Calculations on the reaction chd* → cyclo[CH2CHCHCHCHCH]* + H* on Mo(110) precovered with 10.7 F per nm² (1.12 nm² cell, chd: 1,3-cyclohexadiene) with rev-vdW-DF2 (remark: this method missed its lab check on clean surfaces' barriers; the layer has a lower arrangement that the search missed; the layer rearranges into a higher form than its reference, and a lower one may exist) yield a transition-state destabilization relative to the clean surface, both energies referenced to the gas (positive = less stable) of 0.45 eV.

Calculations on the reaction CH3CH2OH* → CH3CH2O* + H* on Ir(111) precovered with 2.9 CH2CHCH2 per nm² (1.03 nm² cell) with optB88-vdW//rev-vdW-DF2 (remark: the same calculation in rev-vdW-DF2 missed its lab check on clean surfaces' barriers; it binds differently on the clean surface) yield a transition-state destabilization relative to the clean surface, both energies referenced to the gas (positive = less stable) of 0.16 eV.

Calculations on the reaction MoO2Br2* → MoO2Br* + Br* on Si-terminated tetragonal MoSi2(112) precovered with 19.4 Mo per nm² (1.24 nm² cell) with rev-vdW-DF2 (remark: this method missed its lab check on clean surfaces' barriers; the surface itself rearranges; the layer rearranges into a lower form than its reference; only an estimate, as no saddle converged; the clean surface's value is doubtful) yield a transition-state destabilization relative to the clean surface, both energies referenced to the gas (positive = less stable) of -4.47 eV.

Calculations on RuCl2(CO)3* dissociation to RuCl(CO)3* + Cl* on Cl/Ru(0001) with an initial coverage of 3.9 Cl atoms/nm² (lateral cell area: 1.02 nm²) with RPBE//rev-vdW-DF2 yield a transition-state destabilization relative to the clean surface, both energies referenced to the gas (positive = less stable) of 1.36 eV.